DFT results

ζ-Fe2N-type ditungsten carbide (010) grown on brownmillerite dicalcium aluminate (010) was studied in r2SCAN+rVV10, where its shortest distance across equals 2.04 Å and its interface dipole equals 1.31 eV.
Electrons in TaNiB2 (space group Pnma) was studied in r2SCAN with spin–orbit coupling (remark: The undoped crystal's own electrons and holes change the coefficient by 10 μV/K or more up to 10²¹ per cm³ at 300 K, up to 10²¹ at 600 K and up to 10²¹ at 900 K, and the second set's often at heavier doping and lower temperature too. Those values, of which some even have their sign reversed, hang on the overlap, and on giving electrons and holes the same relaxation time. r2SCAN can close a real gap. HSE06 gives these bands no gap), where its Seebeck coefficient at 600 K (doping 1e+20 per cm³) equals 2 μV/K and its Seebeck coefficient at 600 K (doping 1e+21 per cm³) equals -1 μV/K.
Pd2Cu5Au2 (space group C2/m) was studied in r²SCAN, where its quadrupole coupling size (Au) equals 57.3 MHz and its highest NQR line (Au) equals 32.2 MHz.
Within r²SCAN, EuIrSn2 (space group Cmcm) is found to have a quadrupole coupling size (Ir) of 193 MHz and a highest NQR line (Ir) of 108 MHz.
Within r²SCAN, the 197Au Mössbauer spectrum of Y4Ag3Au2 (space group P-3m1) is found to have a quadrupole splitting (Au) of 0.64 mm/s, a field gradient Vzz (Au) of 6.08 ×10²¹ V/m² and a field gradient's asymmetry (Au) of 0.00.
Within r²SCAN, Ta2FeCoIr2Zn2 (space group P-4m2) is found to have a field gradient Vzz (Ta) of -2.14 ×10²¹ V/m², a quadrupole coupling size (Ta) of 164 MHz and a highest NQR line (Ta) of 32.4 MHz.
Ba2ZrVS6 (space group Fm-3m) was studied in r2SCAN with spin–orbit coupling, where its orbital moments (spins along [1 −1 −1], Zr) equals -0.002 μB, its orbital moments (spins along [1 −1 −1], V) equals -0.018 μB, its orbital moments (spins along [110], Zr) equals -0.002 μB and its orbital moments (spins along [110], V) equals -0.029 μB.
A native O interstitial in barium orthogermanate (space group P2_1/c) (Δμ at the growth limit of lowest defect ΔHf) was studied in r2SCAN with HSE06 band edges, where its formation energy with Fermi level at valence band top (charge +2) equals 0.42 eV.
Within r²SCAN, Pd5Pt2Cu4 (space group C2/m) is found to have a field gradient Vzz (Pt) of -1.99 ×10²¹ V/m² and a field gradient's asymmetry (Pt) of 0.35.
Within r2SCAN+rVV10, Gd(NO3)(OH)2 (space group P2_1) is found to have a rms displacement along one axis at 0 K (Gd) of 0.032 Å, a rms displacement along one axis at 0 K (N) of 0.054 Å, a rms displacement along one axis at 0 K (H) of 0.139 Å and a rms displacement along one axis at 0 K (O) of 0.064 Å.
R3m Sb2TeSe2(0001) on Fm-3m SrO(100) was studied in r2SCAN+rVV10 with HSE06 band edges (remark: this method missed its lab check), where its valence offset (film less substrate) equals 0.36 eV.
Within r²SCAN, Ba2Ca3Mg2 (space group Cmmm) is found to have a calculated band gap of 0.00 eV.